Task: estimate the EAM (force field) result for PdFe in R-3m (remark: not the ground state).
Answer: volume per atom 13.4 Å³ per atom

Q: What does rev-vdW-DF2 give for Sn2SiS4 in P2_1/c (+1.5% axial strain in the [010] direction)?
A: The length of lattice vector a is 8.176 Å, the b-axis length is 8.373 Å, the unit-cell parameter c is 11.13 Å, the D_calc is 3.847 g/cc, the mean nearest-neighbor separation is 2.303 Å and the shortest Sn–neighbor distance in the first coordination shell is 2.714 Å.
Experimentally, unstrained Sn2SiS4 (monoclinic, P21/c) has a density of 3.869 g/cm³ (X-ray density).

Task: estimate the DFT (PBE) result for ordered W0.5Mo0.5Co3 in P-6m2.
Answer: volume per atom 11.5 Å³ per atom

Task: estimate the DFT (PBEsol) result for NaThCuS3 in Cmcm.
Answer: θ_D^el 221.2 K

Task: estimate the DFT (PBEsol) result for PtCo7Ge7Si in Cm.
Answer: volume per atom 13.0 Å³ per atom

Q: What does DFT (PBE) give for ordered TiGa0.5Al0.5 in Cmmm (under biaxial strain of +0.75% in the (100) plane)?
A: The volume per atom is 16.2 Å³ per atom.

Q: What does DFT (r2SCAN) give for LiBiTeO6 in Imma (under biaxial strain of +1.5% in the (001) plane)?
A: The electron effective mass is 0.38 m_0.

Task: estimate the rev-vdW-DF2 result for SbB5P6 in Amm2.
Answer: D_calc 2.945 g/cc, mean nearest-neighbor separation 1.913 Å, length of lattice vector a 6.742 Å, b-axis length 3.306 Å, unit-cell parameter c 18.30 Å and average Sb-site bond length (3 nearest neighbors) 2.375 Å

Q: What does PET-MAD-S 1.6 (machine-learned potential) give for Mo3Si5C8 in P3m1 (+0.75% biaxial strain in the (0001) plane)?
A: The E_strained − E_unstrained is 1.704 meV/atom and the average in-plane normal stress (+ tensile, − compressive) is 3.215 GPa.

Task: estimate the DFT (PBE) result for Sn5Si9 in R3m (using the Ge5Si9 cell parameters).
Answer: DOS near E_F (about ±0.4 eV) 0.168 states/eV per atom

Task: estimate the PET-OMat-S (machine-learned potential) result for PbSi4C5 in R3m (-3.6% biaxial strain in the (0001) plane, other dimensions held).
Answer: E_strained − E_unstrained 45.70 meV/atom and average in-plane normal stress (+ tensile, − compressive) -18.68 GPa

Task: estimate the PET-OMAD-S (machine-learned potential) result for Al3P2N in Cmc21.
Answer: shear modulus (VRH average) 53.13 GPa, Hill-averaged Young's modulus 137.3 GPa, Voigt-Reuss-Hill Poisson ratio ν_VRH 0.292, theoretical Vickers hardness (H_v, empirical model) 8.022 GPa, polycrystalline longitudinal elastic wave velocity v_l 8.248 km s⁻¹ and transverse wave speed c_T in a polycrystalline solid 4.466 km s⁻¹